First-principles data

DFT (r2SCAN) gives the (10-1) surface of Rb3NaTiO4 (space group P21/c) (ending in Na over Rb) an outer atoms move out from slab middle (Na) of -0.33 Å.
DFT (r2SCAN) gives the (100) surface of CdO (space group Fm-3m) (ending in CdO over CdO) an outer atoms move out from slab middle (Cd) of -0.02 Å and an outer atoms move out from slab middle (O) of 0.00 Å.
DFT (r2SCAN) predicts that the NaNd2OsO6 (11-3) surface (space group P21/c) (terminated by O over 2 O) has an outer atoms move out from slab middle (O) of -0.18 Å.
DFT (r2SCAN) predicts that the (101) surface of CaY4Ag5 (space group P4/mmm) (ending in YAg over YAg and CaAg) has an outer atoms move out from slab middle (Ag) of -0.08 Å and an outer atoms move out from slab middle (Y) of -0.22 Å.